With SevenNet-l3i5 (machine-learned potential), we obtain for Zn2STe (R3m) an average volume per atom of 25 Å³ per atom.
Calculations on PdRuGe2 (P21) with WC (remark: doubtful) yield an average DOS within approximately ±0.2 eV of the Fermi level of 0.195 states/eV per atom.